Simulation summary

MACE-MPA-0 (machine-learned potential) run on VCu5 in Cmmm (remark: without LO-TO splitting) finished: highest zone-center phonon frequency = 223 cm⁻¹
BEEF-vdW run on HfMnRhGe in F-43m (remark: without LO-TO splitting) finished: highest zone-center phonon frequency = 231 cm⁻¹
SevenNet-0 (machine-learned potential) run on Ta4Hf5 in P-3m1 (remark: without LO-TO splitting) finished: highest zone-center phonon frequency = 110 cm⁻¹
PET-OMat-S (machine-learned potential) run on Cr-Os compound Cr2Os in Fd-3m (remark: without LO-TO splitting) finished: highest zone-center phonon frequency = 413 cm⁻¹
SevenNet-l3i5 (machine-learned potential) run on Ti3Ir2NiPb2Si in Amm2 (remark: without LO-TO splitting) finished: highest zone-center phonon frequency = 330 cm⁻¹
DFT-PBEsol run on W-Co-Ni-Cu compound WCoNiCu in Pmmm (remark: without LO-TO splitting) finished: highest zone-center phonon frequency = 259 cm⁻¹
MACE-MPA-0 (machine-learned potential) run on Cs2TiCl4IBr in I4mm (remark: without LO-TO splitting) finished: highest zone-center phonon frequency = 308 cm⁻¹
EAM (force field) run on ZrAgAl in Imma (remark: without LO-TO splitting) finished: highest zone-center phonon frequency = 374 cm⁻¹
PET-OMat-S+D3(BJ) (machine-learned potential) run on copper aluminum gallium selenide Cu3Al2GaSe6 in C2 (remark: without LO-TO splitting) finished: highest zone-center phonon frequency = 359 cm⁻¹
PET-OMat-S (machine-learned potential) run on Cu-Ag-In-Sn compound Cu4Ag3In3Sn2 in R3m (remark: without LO-TO splitting) finished: highest zone-center phonon frequency = 181 cm⁻¹
MACE-MPA-0 (machine-learned potential) run on indium ruthenium aluminum oxide In2RuAlO6 in R-3 (remark: without LO-TO splitting) finished: highest zone-center phonon frequency = 589 cm⁻¹
DFT-PBEsol run on Ti-V-Cr compound TiV4Cr in F-43m (remark: without LO-TO splitting) finished: highest zone-center phonon frequency = 415 cm⁻¹
PET-MAD-S 1.6 (machine-learned potential) run on Au2HgSiSe3Te in Cm (remark: doubtful: it relaxed to a cell whose proportions differ from the given one's by over 8%; without LO-TO splitting) finished: highest zone-center phonon frequency = 416 cm⁻¹
DFT-PBEsol run on Rh2Mg2Sn in P-3m1 (remark: without LO-TO splitting) finished: highest zone-center phonon frequency = 306 cm⁻¹
DFT-HSE06 run on CaSn2Bi2 in P63/mmc (remark: without LO-TO splitting) finished: highest zone-center phonon frequency = 168 cm⁻¹
PET-OMAD-S+D3(BJ) (machine-learned potential) run on zinc bismuth telluride ZnBi2Te in R3m (remark: without LO-TO splitting) finished: highest zone-center phonon frequency = 186 cm⁻¹